DFT results

4H-germanium, Liᵢ, Δμ at the growth limit of lowest defect ΔHf; r²SCAN with HSE06 band edges; formation energy (charge +1, Fermi level at VBM) 0.34 eV; formation energy (charge 0, Fermi level at VBM) 0.90 eV
Mg₃Nb₂O₈ (Cmce), Hᵢ; r²SCAN with HSE06 band edges; (+/0) defect level above the top of the valence band 4.49 eV; (+/0) defect level below the bottom of the conduction band 1.62 eV; (0/−) defect level above the top of the valence band 4.55 eV; (0/−) defect level below the bottom of the conduction band 1.56 eV
Ca2PdO4 (Pbam), Cl on O's site, site 4g at 0.21 0.05 0; r²SCAN with HSE06 band edges; N_unpaired (q = +1) 0.00; N_unpaired (q = 0) 1; N_unpaired (q = -1) 0.00
ordered zinc-blende Si₀.₅Ge₀.₅ (F4̄3m), Nᵢ diffusion, -1 charge state; HSE06; 3D migration barrier 1.21 eV
wurtzite aluminum antimonide, Sb_Al, Δμ at the growth limit of lowest defect ΔHf; r²SCAN+rVV10 with HSE06 band edges (remark: further charges may be stable); formation energy for EF in the middle of the band gap 1.54 eV
ordered Hg₀.₅Zn₀.₅S(1 0 0) surface (P4̄m2), terminated by HgS over ZnS, from the bulk band edges; HSE06; ionization energy 6.46 eV
monoclinic hafnium oxide, Al_Hf-Si_Hf pair; HSE06 (remark: the host may rearrange around Al_Hf–Si_Hf(+1)); net spin moment at charge +1 2 Bohr magnetons
Tm₂Mn₃Si₅(1 1 0) surface (P4/mnc), terminated by Mn over Si; r2SCAN; vacuum work function 3.97 eV
ordered AlSb₀.₂₅As₀.₇₅ (P4̄3m), C_Sb; r²SCAN+rVV10 with HSE06 band edges; (0/−) defect level above the top of the valence band 0.08 eV; (0/−) defect level below the bottom of the conduction band 1.28 eV
CaIrO3-type magnesium metagermanate(0 0 1) surface, terminated by O over Ge, from the bulk band edges; r2SCAN; electron affinity χ 4.68 eV
Ba5Al5Sn (P-6m2), (0001) surface, ending in half a plane of Ba over BaAl; r2SCAN; vacuum work function 2.42 eV
BaMo(BO3)2 (P-1), (100) surface, ending in half a plane of O over B, O, half a plane of O and BaMo; r²SCAN+U; local moment on the molybdenum atoms nearest the surface 1.11 Bohr magnetons
VCoB₃(0 0 1) surface (Cmcm), terminated by VCoB₃ over VCoB₃; r2SCAN; vacuum work function 5.31 eV
Ta₃SiN(0 0 1) surface (Cmcm), terminated by Ta over N; r2SCAN; vacuum work function 3.94 eV
La₄Si₂O₇Se₃ (I4₁/amd), V_Se, Wyckoff position 4a at (0, 0.75, 0.12), chemical potentials most favourable to the defect; r²SCAN with HSE06 band edges (remark: further charges may be stable); formation energy for EF in the middle of the band gap 1.13 eV
La₃YO₆ (R3̄), V_Y, at (0, 0, 0), Wyckoff 3a; r²SCAN with HSE06 band edges (remark: further charges may be stable); (3+/2+) defect level above the top of the valence band 0.03 eV; (3+/2+) defect level below the bottom of the conduction band 5.36 eV; (2+/+) defect level above the top of the valence band 0.67 eV; (2+/+) defect level below the bottom of the conduction band 4.72 eV; (+/0) defect level above the top of the valence band 0.92 eV; (+/0) defect level below the bottom of the conduction band 4.46 eV
kotulskite (palladium monotelluride), (101̄0)-oriented surface, terminated by Te over 2 Pd; r2SCAN; surface formation energy 0.47 J/m2
SnGeS3 (P21/c), interstitial Ge, in the growth that favours it most; r²SCAN+rVV10 with HSE06 band edges (remark: further charges may be stable); formation energy for EF in the middle of the band gap 1.44 eV
Hg₀.₈₉₁Mg₀.₁₀₉S (F4̄3m), chemically disordered alloy; HSE06; theoretical VBM–CBM gap 0.75 eV
ordered Mg₀.₅Cd₀.₅Te (I4̄2d), neutral V_Cd, Cd-rich limit; r²SCAN+rVV10; energy of formation with atoms fixed at their unrelaxed positions 3.51 eV; change in total magnetic moment 2 Bohr magnetons
VSiF₆ (R3̄), neutral Vac_F, F-rich limit; r²SCAN+U; E_f 6.53 eV
CaCdSn(112̄1) surface (P6̄2m), terminated by 2 Sn over 2 Ca and, on the other side, terminated by CdSn over Ca; r2SCAN; mean E_surf 0.72 J/m2; directionally averaged mean tensile surface stress f 0.7 N/m
Nb₅Cu₄Si₄(0 0 1) surface (I4/m), terminated by Nb₅Cu₄Si₄ over Nb₅Cu₄Si₄; r2SCAN; surface formation energy 2.63 J/m2
Ca₇NbSi₂N₉(1 0 1) surface (P2₁/m), terminated by N over Ca; r2SCAN; surface formation energy 1.04 J/m2
Ca10V3O12(PO4)3F2 (P-6), (0001) surface, ending in half a plane of Ca over 3 O, from the bulk band edges; r2SCAN; electron affinity χ 2.07 eV
SrLaGa₄(101̄0) surface (P6/mmm), terminated by SrLa over 2 Ga and, on the other side, terminated by 2 Ga over 2 Ga; r2SCAN; mean E_surf 1.24 J/m2; directionally averaged mean tensile surface stress f 0.5 N/m
ordered Hf₀.₅Zr₀.₅O₂ (Pc), Ta_Hf-Y_Zr pair, alloy in an ordered configuration; HSE06 (remark: shallow levels aren't counted); highest charge state in which the defect is stable 1 e
Sn0.762Nb0.238Se2 (P-3m1), random alloy; r²SCAN+rVV10; volume per atom 26.0 A^3/atom
Si0.733Ir0.267C (F-43m), random alloy; r2SCAN; volume per atom 10.9 A^3/atom
Ba3Sc(CO3)F7 (Cmcm), (010) surface, ending in Sc over 4 F and 2 Ba, from the bulk band edges; HSE06; electron affinity χ -0.30 eV
Nb₃TeI₇ (P3m1), V_Nb; HSE06 (remark: further charges may be stable); (0/−) defect level above the top of the valence band 0.60 eV; (0/−) defect level below the bottom of the conduction band 0.57 eV
zinc-blende magnesium sulfide; r2SCAN; enthalpy of formation -1.65 eV per atom [expt.: MgS (Fm-3m): formation enthalpy = -346 kJ/mol (298.15 K)]